When Si2GeSn in P3m1 is calculated with rVV10, the formation energy per atom is 0.1 eV per atom.
When Ca₂In₂O₅ in C2/c, monoclinic is calculated with SevenNet-l3i5 (machine-learned potential), the formation energy per atom is -2.0 eV per atom.
We ran DFT (PBEsol) on MnPbS₂ in C2/m, monoclinic (remark: doubtful: it includes the strain energy of another functional's geometry) and found that its formation energy per atom is -0.4 eV per atom.
When ordered LiGaS₀.₅Se₁.₅ in P3m1, trigonal is calculated with r2SCAN+D4, the formation energy per atom is -0.6 eV per atom.
Measurements on ZrO2 (P21/c) find a formation enthalpy of -1100.6 kJ/mol (baddeleyite). We ran DFT-LDA on m-ZrO₂ (remark: doubtful: it includes the strain energy of another functional's geometry) and found that its formation energy per atom is -3.8 eV per atom.
In experiments on PbSe (Fm-3m), the formation enthalpy is -102.9 kJ/mol (298 K). We ran PET-MAD-S 1.6 (machine-learned potential) on PbSe in F-43m (remark: doubtful: it includes the strain energy of another functional's geometry) and found that its formation energy per atom is -0.4 eV per atom.
We ran DFT (PBE) on HgSWO₆ in P4̄2₁m, tetragonal (remark: doubtful: it includes the strain energy of another functional's geometry) and found that its formation energy per atom is -1.2 eV per atom.
When ordered Nb₀.₅Ta₀.₅ in Pm3̄m, cubic is calculated with DFT (PBE), the formation energy per atom is 0.0 eV per atom.
We ran PET-OMat-S (machine-learned potential) on TiMnSi2 in Pmn21 and found that its formation energy per atom is -0.5 eV per atom.
When PtSi₅C₅Sn in P3m1, trigonal is calculated with SevenNet-l3i5 (machine-learned potential), the formation energy per atom is 0.0 eV per atom.
When MoWO₅ in Amm2, orthorhombic is calculated with DFT (PBE) (remark: doubtful: it includes the strain energy of another functional's geometry), the formation energy per atom is -2.0 eV per atom.
When ordered Cd₀.₅Zn₀.₅S in P3m1, trigonal (P3m1 order with 38% unlike pairs) is calculated with SevenNet-0 (machine-learned potential), the formation energy per atom is -0.7 eV per atom.